Computed values

compound & space group & method & remark & bulk modulus K [GPa] \\
\hline
Sr2Au & No. 58 & GGA-PBEsol & - & 23 \\
Pt4PdCu7 & No. 164 & HSE12s & - & 172 \\
Pb4At7I & Cm & r2SCAN+rVV10 & - & 15 \\
La2Ta2O5Se2 & No. 139 & MACE-MPA-0 (machine-learned potential) & - & 79 \\
Co3Ag2 & P3m1 & PET-OMat-S (machine-learned potential) & - & 134 \\
SnC5Si2 & No. 82 & GFN1-xTB (tight binding) & - & 242 \\
MgHgZn2Se4 & No. 82 & r²SCAN & - & 57 \\
In4AlGaP2Bi4 & No. 21 & SevenNet-l3i5 (machine-learned potential) & - & 42 \\
SrY2O4 & Fd-3m & r²SCAN & - & 117 \\
NbW2Mo4 & No. 107 & PET-OMAD-S (machine-learned potential) & - & 252 \\
CuC4N3 & Ima2 & SevenNet-0+D3(BJ) (machine-learned potential) & doubtful: it relaxed to a cell whose proportions differ from the given one's by over 8% & 26 \\
La4Al3Ga & No. 12 & r²SCAN & - & 55 \\
Li6TaNb4VCo6Al6 & No. 1 & SG4 & - & 137 \\
BaPo & Fm-3m & PET-MAD-S 1.6 (machine-learned potential) & - & 30 \\
cubic antiperovskite Sr3SnO & - & MACE-MPA-0 (machine-learned potential) & - & 46 \\
SnSO5 & No. 15 & MACE-MPA-0 (machine-learned potential) & - & 59 \\